## WRh3 in P63/mmc, no. 194, elements: metals
r²SCAN results
energy of the cheapest swap of two unlike atoms: 1.32 eV

## KAgZrTe2S in P21/m, elements: metals
r2SCAN+rVV10 results
energy of the cheapest swap of two unlike atoms: 1.94 eV

## Pr3SbSe3 in R3c, no. 161, elements: metals
r2SCAN+rVV10 results
energy of the cheapest swap of two unlike atoms: 6.35 eV

## Sr2BeSb2 in Pmmn, no. 59
r2SCAN+rVV10 results
remark: another defect is cheaper
energy of the cheapest swap of two unlike atoms: 3.32 eV

## BaBe2As2 in I4/mmm, no. 139, elements: metals
r²SCAN results
remark: another defect is cheaper
energy of the cheapest swap of two unlike atoms: 4.87 eV

## Co2HfSi in P63/mmc, no. 194
r²SCAN results
energy of the cheapest swap of two unlike atoms: 1.80 eV

## SrAl2C2 in Fddd, no. 70
r²SCAN results
energy of the cheapest swap of two unlike atoms: 6.26 eV

## TiNi2Cd3 in Fd-3m, elements: metals
r²SCAN results
energy of the cheapest swap of two unlike atoms: 1.68 eV

## KTaSe2 in P63/mmc, elements: metals
r2SCAN+rVV10 results
energy of the cheapest swap of two unlike atoms: 7.67 eV

## Sr2Cd2As3 in C2/m, no. 12, elements: metals
r2SCAN+rVV10 results
energy of the cheapest swap of two unlike atoms: 2.29 eV

## W2Te3Se in P63/mmc, no. 194, elements: metals
r2SCAN+rVV10 results
energy of the cheapest swap of two unlike atoms: 6.28 eV

## Ho2NiSn6 in Cmmm, no. 65, elements: metals
r²SCAN results
remark: another defect is cheaper
energy of the cheapest swap of two unlike atoms: 2.14 eV